Computed values

transition-state theory on HSE06-D3(BJ)//r²SCAN+rVV10 with a ωB97M-V cluster correction predicts that the reaction Si2H6(g) → Si2H5* + H* (dissociative adsorption) at two bonded surface atoms (bare Ge and bare Ge) on otherwise H-saturated Si(110) (A = 1.25 nm² per surface cell) (remark: r2SCAN+rVV10 missed its lab check on barriers) has a common logarithm of the rate constant in s⁻¹ for the adsorbed reactant to cross the barrier at 800 °C of 8.4 and a common logarithm of the rate constant in s⁻¹ for the adsorbed reactant to cross the barrier at 1000 °C of 8.9.

transition-state theory on HSE06-D3(BJ)//r²SCAN+rVV10 with a CCSD(T) cluster correction gives the etch step (*O)2Si(CH3)2 + HF(g) + HF(g) → (*O)2SiF(CH3) + CH4(g) + HF(g) (HF replacing CH3, with a second HF as the proton's relay) on a-SiO$_{2}$ with 4.1 Si-CH$_{3}$ groups/nm² (cleavage of the 1.85 Å bond of the Si initially coordinated by O at 1.64 and 1.65 Å and C at 1.84 and 1.85 Å, cell area 1.45 nm²) (remark: r2SCAN+rVV10 missed its lab check on barriers; may include the release of crowding strain; one patch of a glass that a learned potential made; one site of one small amorphous model) a log10 of the rate constant in s⁻¹ for passage from the adsorbed state through the TS at 25 °C of -26.7, a log10 of the rate constant in s⁻¹ for passage from the adsorbed state through the TS at 250 °C of -10.3 and a log10 of the rate constant in s⁻¹ for passage from the adsorbed state through the TS at 600 °C of -1.6.

transition-state theory on rev-vdW-DF2//r²SCAN+rVV10 gives the reaction GeH3* → GeH2* + H* (decomposition of an adsorbed fragment; the group's H moves to a surface Si atom that is two bonds from its site, and its Ge atom bonds to a surface Si atom that is bonded to its site) at the two atoms of one dimer (Si-GeH3 and Si-H) on otherwise clean Si(001)-2×1, strained by −3.0% in its plane (2.22 nm² cell) (remark: r2SCAN+rVV10 missed its lab check on barriers; a bare dimer is flat rather than buckled in some state; a state with two lone dangling bonds may have a lower, spin-polarized form) a log10(k/s⁻¹) at 400 °C of 7.1, a log10(k/s⁻¹) at 600 °C of 8.4, a log10(k/s⁻¹) at 800 °C of 9.3 and a log10(k/s⁻¹) at 1000 °C of 9.8.